{"formula": "an isolated pair of neutral Na and Cd atoms", "case": "lowest electronic state found, relative to the separate atoms", "xc": "scalar-relativistic MP2", "remark": "not checked against measurements", "V(r = 0.5 Å) [eV]": 1035.3, "V(r = 0.6 Å) [eV]": 587.7, "V(r = 0.7 Å) [eV]": 354.7, "V(r = 0.8 Å) [eV]": 225.2, "V(r = 0.9 Å) [eV]": 147.8, "V(r = 1 Å) [eV]": 96.42}
{"formula": "isolated neutral Mg–Au atom pair", "case": "lowest potential curve found, separated-atom asymptote set to zero", "xc": "scalar-relativistic r²SCAN", "remark": "not checked against measurements", "V(r = 1.2 Å) [eV]": 48.11, "V(r = 1.3 Å) [eV]": 30.67, "V(r = 1.4 Å) [eV]": 19.39, "V(r = 1.5 Å) [eV]": 12.00, "V(r = 1.6 Å) [eV]": 7.088, "V(r = 1.8 Å) [eV]": 1.584}
{"formula": "isolated neutral Nb–W atom pair", "case": "lowest potential curve found, separated-atom asymptote set to zero", "xc": "scalar-relativistic r²SCAN", "remark": "not checked against measurements", "V(r = 0.35 Å) [eV]": 10177.8, "V(r = 0.4 Å) [eV]": 6980.3, "V(r = 0.45 Å) [eV]": 4892.5, "V(r = 0.5 Å) [eV]": 3445.6, "V(r = 0.6 Å) [eV]": 1814.9, "V(r = 0.7 Å) [eV]": 1032.9}
{"formula": "isolated neutral Ne–Se atom pair", "case": "lowest potential curve found, separated-atom asymptote set to zero", "xc": "scalar-relativistic ωB97M-V", "remark": "not checked against measurements", "V(r = 2.8 Å) [eV]": 0.069, "V(r = 3 Å) [eV]": 0.024}
{"formula": "isolated neutral Li–Tl atom pair", "case": "lowest potential curve found, separated-atom asymptote set to zero", "xc": "scalar-relativistic PBE0", "remark": "not checked against measurements; lacks spin-orbit coupling, which matters here", "V(r = 2.2 Å) [eV]": -0.106, "V(r = 2.4 Å) [eV]": -0.468}
{"formula": "isolated neutral Ne–La atom pair", "case": "lowest potential curve found, separated-atom asymptote set to zero", "xc": "scalar-relativistic Hartree-Fock", "remark": "not checked against measurements", "V(r = 0.2 Å) [eV]": 9915.8, "V(r = 0.25 Å) [eV]": 6103.0, "V(r = 0.3 Å) [eV]": 4050.0, "V(r = 0.35 Å) [eV]": 2810.7, "V(r = 0.4 Å) [eV]": 1986.5, "V(r = 0.45 Å) [eV]": 1432.9}
{"formula": "an isolated pair of neutral O and Rh atoms", "case": "lowest electronic state found, relative to the separate atoms", "xc": "scalar-relativistic CCSD(T)", "remark": "not checked against measurements", "V(r = 0.7 Å) [eV]": 210.7, "V(r = 0.8 Å) [eV]": 116.5, "V(r = 0.9 Å) [eV]": 65.76, "V(r = 1 Å) [eV]": 36.94, "V(r = 1.1 Å) [eV]": 19.72, "V(r = 1.2 Å) [eV]": 9.226}
{"formula": "isolated neutral H–Cr atom pair", "case": "lowest potential curve found, separated-atom asymptote set to zero", "xc": "scalar-relativistic CCSD(T)", "remark": "not checked against measurements; less sure, as one determinant describes the pair poorly", "V(r = 0.1 Å) [eV]": 1840.6, "V(r = 0.125 Å) [eV]": 1303.3}
{"formula": "an isolated pair of neutral Ca and Sn atoms", "case": "lowest electronic state found, relative to the separate atoms", "xc": "scalar-relativistic CCSD(T)", "remark": "not checked against measurements", "V(r = 0.3 Å) [eV]": 6800.4, "V(r = 0.35 Å) [eV]": 4585.7, "V(r = 0.4 Å) [eV]": 3221.6, "V(r = 0.45 Å) [eV]": 2339.9, "V(r = 0.5 Å) [eV]": 1750.5, "V(r = 0.6 Å) [eV]": 1018.1}
{"formula": "isolated neutral Ni–Hf atom pair", "case": "lowest potential curve found, separated-atom asymptote set to zero", "xc": "scalar-relativistic CCSD(T)", "remark": "not checked against measurements", "V(r = 0.3 Å) [eV]": 10960.5, "V(r = 0.35 Å) [eV]": 7230.7, "V(r = 0.8 Å) [eV]": 383.8}
{"formula": "an isolated pair of neutral Cs and Pt atoms", "case": "lowest electronic state found, relative to the separate atoms", "xc": "scalar-relativistic ωB97M-V", "remark": "not checked against measurements", "V(r = 0.4 Å) [eV]": 8996.6, "V(r = 0.45 Å) [eV]": 6283.2, "V(r = 0.5 Å) [eV]": 4544.9, "V(r = 0.6 Å) [eV]": 2536.3, "V(r = 0.7 Å) [eV]": 1466.0, "V(r = 0.8 Å) [eV]": 882.2}
{"formula": "isolated neutral Ti–Mn atom pair", "case": "lowest potential curve found, separated-atom asymptote set to zero", "xc": "scalar-relativistic Hartree-Fock", "remark": "not checked against measurements", "V(r = 1.8 Å) [eV]": 5.354}
{"formula": "isolated system of two neutral magnesium atoms", "case": "lowest potential curve found, separated-atom asymptote set to zero", "xc": "scalar-relativistic CCSD(T)", "remark": "not checked against measurements", "V(r = 0.1 Å) [eV]": 10774.6, "V(r = 0.125 Å) [eV]": 7570.1, "V(r = 0.15 Å) [eV]": 5599.9, "V(r = 0.2 Å) [eV]": 3349.5, "V(r = 0.25 Å) [eV]": 2127.7, "V(r = 0.3 Å) [eV]": 1409.8}
{"formula": "isolated neutral Zr–Te atom pair", "case": "lowest potential curve found, separated-atom asymptote set to zero", "xc": "scalar-relativistic r²SCAN", "remark": "not checked against measurements", "V(r = 0.35 Å) [eV]": 8218.6, "V(r = 0.4 Å) [eV]": 5636.5, "V(r = 0.45 Å) [eV]": 4028.9, "V(r = 0.5 Å) [eV]": 2990.8, "V(r = 0.6 Å) [eV]": 1731.1, "V(r = 0.7 Å) [eV]": 1019.0}
{"formula": "an isolated pair of neutral O and La atoms", "case": "lowest electronic state found, relative to the separate atoms", "xc": "scalar-relativistic CCSD(T)", "remark": "not checked against measurements; less sure, as one determinant describes the pair poorly", "V(r = 0.3 Å) [eV]": 3298.0}
{"formula": "isolated neutral He–Ru atom pair", "case": "lowest potential curve found, separated-atom asymptote set to zero", "xc": "scalar-relativistic r²SCAN", "remark": "not checked against measurements", "V(r = 1.3 Å) [eV]": 3.643, "V(r = 1.4 Å) [eV]": 2.394, "V(r = 1.5 Å) [eV]": 1.707, "V(r = 1.6 Å) [eV]": 1.354, "V(r = 1.8 Å) [eV]": 0.781, "V(r = 2 Å) [eV]": 0.453}
{"formula": "an isolated pair of neutral Ne and Ru atoms", "case": "lowest electronic state found, relative to the separate atoms", "xc": "scalar-relativistic Hartree-Fock", "remark": "not checked against measurements", "V(r = 1.8 Å) [eV]": 3.042, "V(r = 2 Å) [eV]": 1.510, "V(r = 2.2 Å) [eV]": 0.815, "V(r = 2.4 Å) [eV]": 0.471, "V(r = 2.6 Å) [eV]": 0.286, "V(r = 2.8 Å) [eV]": 0.178}
{"formula": "isolated neutral Br–W atom pair", "case": "lowest potential curve found, separated-atom asymptote set to zero", "xc": "scalar-relativistic r²SCAN", "remark": "not checked against measurements; lacks spin-orbit coupling, which matters here", "V(r = 1.8 Å) [eV]": 2.897, "V(r = 2 Å) [eV]": -1.593, "V(r = 2.2 Å) [eV]": -3.300}
{"formula": "isolated neutral He–La atom pair", "case": "lowest potential curve found, separated-atom asymptote set to zero", "xc": "scalar-relativistic r²SCAN", "remark": "not checked against measurements; r2SCAN's free La atom has a configuration that isn't the lowest in CCSD(T)", "V(r = 2 Å) [eV]": 0.667, "V(r = 2.2 Å) [eV]": 0.340, "V(r = 2.4 Å) [eV]": 0.205, "V(r = 2.6 Å) [eV]": 0.136, "V(r = 2.8 Å) [eV]": 0.101, "V(r = 3 Å) [eV]": 0.078}
{"formula": "isolated neutral K–Mo atom pair", "case": "lowest potential curve found, separated-atom asymptote set to zero", "xc": "scalar-relativistic MP2", "remark": "not checked against measurements", "V(r = 0.35 Å) [eV]": 3929.8, "V(r = 0.4 Å) [eV]": 2720.1, "V(r = 0.45 Å) [eV]": 1944.1, "V(r = 0.5 Å) [eV]": 1434.6, "V(r = 0.6 Å) [eV]": 831.9, "V(r = 0.7 Å) [eV]": 508.9}
{"formula": "isolated system of two neutral cobalt atoms", "case": "lowest potential curve found, separated-atom asymptote set to zero", "xc": "scalar-relativistic ωB97M-V", "remark": "not checked against measurements", "V(r = 0.25 Å) [eV]": 7821.8, "V(r = 0.3 Å) [eV]": 5050.7, "V(r = 0.35 Å) [eV]": 3441.0, "V(r = 0.4 Å) [eV]": 2422.4, "V(r = 0.45 Å) [eV]": 1659.1, "V(r = 0.5 Å) [eV]": 1153.8}
{"formula": "isolated neutral Kr–Te atom pair", "case": "lowest potential curve found, separated-atom asymptote set to zero", "xc": "scalar-relativistic Hartree-Fock", "remark": "not checked against measurements", "V(r = 1.3 Å) [eV]": 78.58, "V(r = 1.4 Å) [eV]": 54.95, "V(r = 1.5 Å) [eV]": 38.40, "V(r = 1.6 Å) [eV]": 26.85, "V(r = 1.8 Å) [eV]": 13.31, "V(r = 2 Å) [eV]": 6.938}
{"formula": "isolated neutral Y–Mo atom pair", "case": "lowest potential curve found, separated-atom asymptote set to zero", "xc": "scalar-relativistic ωB97M-V", "remark": "not checked against measurements", "V(r = 0.7 Å) [eV]": 805.5, "V(r = 0.8 Å) [eV]": 499.6, "V(r = 0.9 Å) [eV]": 310.0, "V(r = 1 Å) [eV]": 192.6, "V(r = 1.1 Å) [eV]": 119.9, "V(r = 1.2 Å) [eV]": 74.93}
{"formula": "isolated neutral Xe–Os atom pair", "case": "lowest potential curve found, separated-atom asymptote set to zero", "xc": "scalar-relativistic MP2", "remark": "not checked against measurements", "V(r = 1.1 Å) [eV]": 215.3}
{"formula": "isolated neutral Hf–Re atom pair", "case": "lowest potential curve found, separated-atom asymptote set to zero", "xc": "scalar-relativistic Hartree-Fock", "remark": "not checked against measurements; lacks spin-orbit coupling, which matters here", "V(r = 1.1 Å) [eV]": 160.0, "V(r = 1.2 Å) [eV]": 97.79, "V(r = 1.3 Å) [eV]": 60.01, "V(r = 1.4 Å) [eV]": 36.88, "V(r = 1.5 Å) [eV]": 22.88, "V(r = 1.6 Å) [eV]": 14.60}
{"formula": "an isolated pair of neutral K and Ga atoms", "case": "lowest electronic state found, relative to the separate atoms", "xc": "scalar-relativistic MP2", "remark": "not checked against measurements", "V(r = 1.1 Å) [eV]": 64.94, "V(r = 1.2 Å) [eV]": 44.06, "V(r = 1.3 Å) [eV]": 30.18, "V(r = 1.4 Å) [eV]": 20.95, "V(r = 1.5 Å) [eV]": 14.78, "V(r = 1.6 Å) [eV]": 10.57}
{"formula": "an isolated pair of neutral Hg atoms", "case": "lowest electronic state found, relative to the separate atoms", "xc": "scalar-relativistic ωB97M-V", "remark": "not checked against measurements", "V(r = 1.6 Å) [eV]": 33.87, "V(r = 1.8 Å) [eV]": 14.87, "V(r = 2 Å) [eV]": 6.521, "V(r = 2.2 Å) [eV]": 2.852, "V(r = 2.4 Å) [eV]": 1.236, "V(r = 2.6 Å) [eV]": 0.517}
{"formula": "isolated neutral Mg–La atom pair", "case": "lowest potential curve found, separated-atom asymptote set to zero", "xc": "scalar-relativistic PBE0", "remark": "not checked against measurements", "V(r = 1.2 Å) [eV]": 63.13, "V(r = 1.3 Å) [eV]": 45.82, "V(r = 1.4 Å) [eV]": 32.72, "V(r = 1.5 Å) [eV]": 23.28, "V(r = 1.6 Å) [eV]": 16.55, "V(r = 1.8 Å) [eV]": 8.418}
{"formula": "an isolated pair of neutral N and Ar atoms", "case": "lowest electronic state found, relative to the separate atoms", "xc": "scalar-relativistic ωB97M-V", "remark": "not checked against measurements", "V(r = 0.8 Å) [eV]": 75.14, "V(r = 0.9 Å) [eV]": 43.74, "V(r = 1 Å) [eV]": 25.96, "V(r = 1.1 Å) [eV]": 15.93, "V(r = 1.2 Å) [eV]": 10.27, "V(r = 1.3 Å) [eV]": 7.050}
{"formula": "isolated neutral Zr–La atom pair", "case": "lowest potential curve found, separated-atom asymptote set to zero", "xc": "scalar-relativistic CCSD(T)", "remark": "not checked against measurements", "V(r = 2.4 Å) [eV]": -2.285}
{"formula": "isolated neutral Zn–Tc atom pair", "case": "lowest potential curve found, separated-atom asymptote set to zero", "xc": "scalar-relativistic MP2", "remark": "not checked against measurements", "V(r = 0.3 Å) [eV]": 8206.6, "V(r = 0.35 Å) [eV]": 5522.8, "V(r = 0.4 Å) [eV]": 3821.7, "V(r = 0.45 Å) [eV]": 2734.6, "V(r = 0.5 Å) [eV]": 2015.0, "V(r = 0.6 Å) [eV]": 1063.9}
{"formula": "isolated neutral Mn–Pb atom pair", "case": "lowest potential curve found, separated-atom asymptote set to zero", "xc": "scalar-relativistic PBE0", "remark": "not checked against measurements", "V(r = 0.8 Å) [eV]": 470.9, "V(r = 0.9 Å) [eV]": 294.7}